* SiOCH model surface of methylated a-SiO2 (2.8 Si-CH3/nm², 1.4 OH/nm²), reaction O-H* + Ru(dmbd)(CO)3 → O-Ru(CO)3(dmbd·H)* (Ru(dmbd)(CO)3 = tricarbonyl(2,3-dimethylbutadiene)ruthenium) at a full inhibitor layer of (dimethylamino)trimethylsilane (bound by SiMe3(NMe2) + H* → SiC3H9* + C2H7N; 0.7 per nm²), 1.45 nm² surface unit cell: ωB97M-V//r²SCAN+rVV10 (remark: not checked against measurements; an unconfirmed saddle; one patch of a glass that a learned potential made; the slab may have a lower form) transition-state energy relative to the separated reactants 1.32 eV, activation barrier from the adsorbed state 1.99 eV, change in transition-state energy due to the inhibitor (inhibited − uninhibited, most favorable site on each) 0.81 eV